* Na2CoAgH6 (P-3m1): r²SCAN shifted to the HSE06 gap RI at 589 nm (polarization ⊥ c) 1.89, RI at 589 nm (along c) 2.30
* MgCdGe2P4 (I-4): r2SCAN meta-GGA bulk modulus B 73 GPa
* Br7CsPb2Rb2 (C2/m, no. 12): r²SCAN+rVV10 shifted to the HSE06 gap n_∞ 1.95, electronic dielectric constant 3.82, refractive index n (λ = 589 nm) 2.09, long-wavelength refractive-index anisotropy 0.056, birefringence at a wavelength of 589 nm 0.115, E_onset (direct absorption, α = 1/μm) 2.61 eV
* MnV2O6 (C2/c): r²SCAN+U first-order pressure coefficient of the electronic gap -68.2 meV/GPa, computed band gap volume deformation potential 3.64 eV, computed slope of the minimum direct gap vs. ln(V/V_0) 4.01 eV, normalized volume derivative of the magnetic moment, (V/M)(dM/dV) -0.11, bulk modulus 53.3 GPa
* AuBrORb4 (I4mm, no. 107): r²SCAN+rVV10 mean net atomic charge of Rb from Bader analysis 0.79 e, mean net atomic charge of Au from Bader analysis -0.82 e, mean net atomic charge of O from Bader analysis -1.49 e, mean net atomic charge of Br from Bader analysis -0.85 e
* AsMnO6Pa (P-31c, no. 163): r²SCAN+U shifted to the HSE06 gap RI at 589 nm (polarization ⊥ c) 2.15, RI at 589 nm (along c) 1.97
* Ag6F12Hf (R-3, no. 148): r2SCAN meta-GGA ⟨V_Bader⟩(Ag) 18.4 Å3, ⟨V_Bader⟩(Hf) 9.7 Å3, ⟨V_Bader⟩(F) 14.1 Å3
* Cm2SCl4 (C2/c, no. 15): r2SCAN meta-GGA computed bandgap energy 3.24 eV
* MnNiTe2 (P21/c, no. 14): r²SCAN+rVV10 μ_0M 0.40 T, DOS spin polarization at E_F 56 %
* LaY3 (R-3m, no. 166): r2SCAN meta-GGA single-crystal elastic constant C11 67.2 GPa, single-crystal elastic constant C12 24.2 GPa, single-crystal elastic constant C13 14.5 GPa, single-crystal elastic constant C33 75.2 GPa, single-crystal elastic constant C44 20.1 GPa, single-crystal elastic constant C14 -3.9 GPa
* CuGa3Ni4Y2 (P-4m2, no. 115): r2SCAN meta-GGA L* (CIELAB colour) 80, CIELAB red-green coordinate a* 0.00, b* value 1, CIELAB chroma C* 1
* MoFeNiIr (I-4m2): r2SCAN meta-GGA size of the spin moment per molybdenum atom with spin-orbit interaction included 0.28 μ_B, size of the spin moment per iron atom with spin-orbit interaction included 2.85 μ_B, size of the spin moment per nickel atom with spin-orbit interaction included 0.18 μ_B, total spin moment M_spin with spin–orbit coupling (SOC) 2.70 μB per formula unit
* AlMgPd2Sr2 (Ibam, no. 72): r2SCAN meta-GGA Sr 4d partial density of states at the Fermi level per eV per Sr atom 0.53, Pd 4d partial density of states at the Fermi level per eV per Pd atom 0.16, Al 3p partial density of states at the Fermi level per eV per Al atom 0.78
* ClCu6O8Sc (Fm-3m, no. 225): r2SCAN meta-GGA real part of the dielectric function at 633 nm 6.2, imaginary part of the dielectric constant at a wavelength of 633 nm 5.5
* Y2RhPtAl4 (Amm2): r2SCAN meta-GGA (remark: metallic, and in good metals electrons carry most of the heat) Pugh's ratio B/G 1.95, longitudinal sound velocity 5.11 km s⁻¹, shear wave velocity 2.82 km s⁻¹, Debye velocity 3.14 km s⁻¹, Debye temperature (Θ_D) 351 K, minimum lattice thermal conductivity 0.84 W/(m K)
* IrMgRhY (F-43m, no. 216): r2SCAN meta-GGA interband contribution to ε_2 at 3 eV 8.1, interband contribution to ε_2 at 5 eV 7.4
* Au8GaMg2 (Immm, no. 71): r2SCAN meta-GGA plasma energy ħω_p 6.47 eV, root mean square (RMS) electron velocity on the Fermi surface 10.6 ×10⁵ m/s, resistivity–mean free path product (ρλ) 12.9 ×10⁻¹⁶ Ω m², minimum plasma energy ħω_p 5.41 eV, maximum plasma energy ħω_p 7.26 eV, figure of merit ρλ along the optimal transport axis 10.4 ×10⁻¹⁶ Ω m²
* CuHfIrPt (Pmmm, no. 47): r2SCAN meta-GGA R(450 nm) 59 %, R(550 nm) 58 %, R(633 nm) 58 %, R(650 nm) 58 %
* Ce2K2S6U (C2/m, no. 12): r²SCAN+rVV10 nearest-neighbour U–S distance 2.71 Å, nearest-neighbour Ce–S distance 2.84 Å, nearest-neighbour K–S distance 3.22 Å
* Cr3Ir2Rh3 (Immm, no. 71): r2SCAN meta-GGA density of states at the Fermi energy including spin-orbit interaction 0.79 per eV per atom, E_coh with spin-orbit coupling 5.04 eV atom⁻¹
* MgPt2Ag (P4/mmm): r2SCAN meta-GGA ⟨V_Bader⟩(Mg) 5.2 Å3, ⟨V_Bader⟩(Pt) 20.8 Å3, ⟨V_Bader⟩(Ag) 16.2 Å3
* Rh5IrPt6 (Immm): r2SCAN meta-GGA nearest-neighbour Ir–Pt distance 2.73 Å, nearest-neighbour Rh–Pt distance 2.73 Å, shortest Rh–Rh bond length 2.74 Å
* ZrFeZn4 (F-43m): r2SCAN meta-GGA ⟨V_Bader⟩(Zr) 15.0 Å3, ⟨V_Bader⟩(Fe) 15.7 Å3, ⟨V_Bader⟩(Zn) 14.4 Å3
* CdLiPd (P3m1, no. 156): r2SCAN meta-GGA plasma energy ħω_p 6.35 eV, root mean square (RMS) electron velocity on the Fermi surface 9.54 ×10⁵ m/s, resistivity–mean free path product (ρλ) 12.2 ×10⁻¹⁶ Ω m², minimum plasma energy ħω_p 6.09 eV, maximum plasma energy ħω_p 6.47 eV, figure of merit ρλ along the optimal transport axis 11.6 ×10⁻¹⁶ Ω m²
* Ge2La2Y (C2/m, no. 12): r2SCAN meta-GGA mean atomic volume 28.4 Å3/atom
* OSrTeZn (P212121, no. 19): HSE06 hybrid DFT computed E_g (direct) 2.99 eV, computed energy gap including spin-orbit interaction 2.82 eV, computed min. direct gap (incl. SOC) 2.82 eV
* Al2Bi3Cs3 (P21/m, no. 11): r²SCAN+rVV10 electron density-of-states effective mass 0.75 m0, effective DOS N_c (T = 300 K) 1.6e+19 cm⁻³, E_CB2 − E_CB1 0.36 eV, effective hole mass 1.3 m0, hole DOS effective mass 2.8 m0, N_v at 300 K 1.2e+20 cm⁻³
* Y2TiMoO8 (I-4): r2SCAN meta-GGA (remark: elastically unstable) single-crystal elastic constant C16 -43.7 GPa
* Ba2Ir3O12Pd (R-3m, no. 166): r2SCAN meta-GGA mean atomic volume 13.6 Å3/atom
* Nb9Ta2 (C2/m, no. 12): r2SCAN meta-GGA bulk modulus B 180 GPa
* Ca2Cs2NpO6 (C2/m, no. 12): r²SCAN shifted to the HSE06 gap E_onset (direct absorption, α = 1/μm) 5.28 eV, computed absorption onset relative to the band gap 1.03 eV, E_onset (direct absorption, α = 10/μm) 5.38 eV, direct optical absorption coefficient α at λ = 589 nm 0.00 per μm, ideal solar cell efficiency η (thickness L = 0.5 μm, direct absorption) 0.0 %
* Br5CdCuTl2 (Cmc21, no. 36): r²SCAN+rVV10 electric field gradient V_zz at Cu 4.95 ×10²¹ V/m², EFG asymmetry (Cu) 0.25, magnitude of the Cu quadrupole coupling constant 26.3 MHz, highest pure quadrupole resonance frequency of copper 13.3 MHz, electric field gradient V_zz at Cd -2.72 ×10²¹ V/m², EFG asymmetry (Cd) 0.95